| formula | symmetry | case | method | remark | result |
|---|---|---|---|---|---|
| Cu3Mg2Sb | R-3m, no. 166 | - | MACE-MPA-0 (machine-learned potential) | - | lowest zone-center optical phonon frequency (negative if imaginary) 54.00 cm^-1 |
| Hg3As2I2 | C2/m, no. 12 | at 1 GPa | vdW-DF2 | - | lowest zone-center optical phonon frequency (negative if imaginary) 20.83 cm^-1 |
| CaCdAsH | P63mc | - | SevenNet-0 (machine-learned potential) | - | lowest zone-center optical phonon frequency (negative if imaginary) 49.02 cm^-1 |
| TiZrS6 | Pm, no. 6 | - | rVV10 | - | lowest zone-center optical phonon frequency (negative if imaginary) 41.67 cm^-1 |
| SnSrF6 | R-3m, no. 166 | - | LDA+U | - | lowest zone-center optical phonon frequency (negative if imaginary) -93.78 cm^-1 |
| AgLaSr2F8 | I4/mmm, no. 139 | on the lattice of Ca2LaAgF8 | PBEsol | - | lowest zone-center optical phonon frequency (negative if imaginary) 92.79 cm^-1; average ε∞ 2.627; n_avg (long-wavelength limit, mean over directions) 1.621; optical anisotropy Δn (ne − no) 0.000 |
| NS2O | P-1, no. 2 | - | r2SCAN+D3(BJ) | - | lowest zone-center optical phonon frequency (negative if imaginary) 36.88 cm^-1 |
| Cu3Ag2Pt | P-6m2, no. 187 | - | MACE-MPA-0 (machine-learned potential) | - | lowest zone-center optical phonon frequency (negative if imaginary) 38.68 cm^-1 |
| BaYSe2F | P4/mmm | -3% biaxial strain in the (001) plane, other dimensions held | r²SCAN | - | lowest zone-center optical phonon frequency (negative if imaginary) 42.17 cm^-1; average ε∞ 5.168; n_avg (long-wavelength limit, mean over directions) 2.273; optical anisotropy Δn (ne − no) -0.327 |
| 2-manganese tetraphosphide | - | +1% biaxial strain in the (010) plane | r²SCAN | - | lowest zone-center optical phonon frequency (negative if imaginary) 173.2 cm^-1 |
| AlInScN3 | P3m1, no. 156 | -2.25% uniaxial strain along [1-100] | r²SCAN | - | lowest zone-center optical phonon frequency (negative if imaginary) 133.2 cm^-1; average lattice thermal conductivity at room temperature 9.471 W/(m·K); κL (⊥ c, 300 K) 9.962 W/(m·K); lattice thermal conductivity in the c direction at room temperature 8.490 W/(m·K); average lattice thermal conductivity of the isotopically pure crystal at room temperature 9.477 W/(m·K) |
| Mg2Sr2SiGe | P4mm, no. 99 | -2.25% uniaxial strain along [110] | r²SCAN | - | lowest zone-center optical phonon frequency (negative if imaginary) 94.83 cm^-1 |
| TaWGe2Si2 | C2/m | - | PBEsol | - | lowest zone-center optical phonon frequency (negative if imaginary) 134.7 cm^-1; electron-phonon coupling strength λ 0.229; conduction-electron mean free path at room temperature 12.46 nm |
| CuPt2W | P4/mmm, no. 123 | - | rev-vdW-DF2 | - | lowest zone-center optical phonon frequency (negative if imaginary) 98.25 cm^-1 |
| Ge2S3Se | Pm | +2% biaxial strain in the (100) plane, other dimensions held | r2SCAN+rVV10 | - | lowest zone-center optical phonon frequency (negative if imaginary) 99.01 cm^-1 |
| Ti3Mg2 | R-3m | -2.4% biaxial strain in the (0001) plane | MACE-MPA-0 (machine-learned potential) | - | lowest zone-center optical phonon frequency (negative if imaginary) 125.2 cm^-1 |
| SnGe7C2 | I-4m2, no. 119 | +2% biaxial strain in the (100) plane | r²SCAN | - | lowest zone-center optical phonon frequency (negative if imaginary) 42.32 cm^-1 |
| Zr4SeS | P-6m2, no. 187 | - | PET-MAD-S 1.6 (machine-learned potential) | - | lowest zone-center optical phonon frequency (negative if imaginary) 71.36 cm^-1 |
| Pd2HfSi | P63/mmc, no. 194 | - | PBEsol | - | lowest zone-center optical phonon frequency (negative if imaginary) 92.01 cm^-1; phonon-limited basal-plane resistivity at room temperature 28.47 μΩ·cm; ρph(300 K) along c 99.67 μΩ·cm; electron-phonon coupling strength λ 0.633; conduction-electron mean free path at room temperature 5.233 nm |
| GaInZn4O7 | P63/mmc, no. 194 | -1.2% biaxial strain in the (11-20) plane | r²SCAN | - | lowest zone-center optical phonon frequency (negative if imaginary) 24.81 cm^-1; average ε∞ 4.130; n_avg (long-wavelength limit, mean over directions) 2.032 |
| MgZr3N | Pmmm | -2.4% biaxial strain in the (100) plane | PBEsol | - | lowest zone-center optical phonon frequency (negative if imaginary) 142.6 cm^-1 |
| Cs4Pt2S2TeSe | Cm | at 4 GPa | r²SCAN | - | lowest zone-center optical phonon frequency (negative if imaginary) 37.32 cm^-1; average ε∞ 5.973; n_avg (long-wavelength limit, mean over directions) 2.444 |
| InAlPSb | Pmm2 | at 2 GPa | PBEsol | - | lowest zone-center optical phonon frequency (negative if imaginary) 59.01 cm^-1; average lattice thermal conductivity at room temperature 16.52 W/(m·K); average lattice thermal conductivity of the isotopically pure crystal at room temperature 16.64 W/(m·K) |
| CdMgBa | P-6m2, no. 187 | - | BLYP | doubtful: it relaxed to a cell whose proportions differ from the given one's by over 8% | lowest zone-center optical phonon frequency (negative if imaginary) 67.81 cm^-1 |